Simulation summary

Task: estimate the HSE12s result for intermetallic RhPd4Zn5 [P4/mmm, tetragonal].
Answer: density of states within about 0.4 eV of the Fermi level 0.202 states/eV per atom

Q: What does HISS give for a (110)-oriented intermetallic TaMoNiAl surface [F-43m, cubic] (6.5 Å thin film)?
A: The work function is 4.6 eV.

Q: What does DFT-PBEsol give for fluorine incorporated on the oxygen sublattice (F(O)) in MgMnC2O6 [R-3, rhombohedral] (1 out of 18)?
A: The net spin moment of the cell is 14 μB and the largest spin moment on one atom is 4.322 μB.

Task: estimate the rigid-ion Morse (force field) result for the (010) surface plane of zirconium oxide (ZrO2) [C2/m, monoclinic] (11.8 Å thin film).
Answer: surface energy 2.4 J/m²
When ZrO2 (amorphous) is measured, the mean surface energy is 0.7 J/m² (surface enthalpy, derived from calorimetric data).

Task: estimate the DFT-r2SCAN result for intermetallic TaRh [Pmma, orthorhombic].
Answer: volume 16 Å³ per atom

Task: estimate the PBEsol+DMFT result for HfRh3 [Pm-3m].
Answer: largest lasting moment of a d shell in the paramagnet 0.045 μB, largest instantaneous moment of a d shell 1.247 μB and mass enhancement of the quasiparticles 1.119

Task: estimate the AM05 result for a (001)-oriented intermetallic Pd5Al2 surface [C2/c, monoclinic] (3.6 Å thin film) (remark: doubtful).
Answer: density of states within about 0.2 eV of the Fermi level 0.350 states/eV per atom

Task: estimate the PBEsol+DMFT result for intermetallic Ta6PdPt [Pm-3, cubic].
Answer: largest lasting moment of a d shell in the paramagnet 0.020 μB, largest instantaneous moment of a d shell 0.888 μB and mass enhancement of the quasiparticles 1.004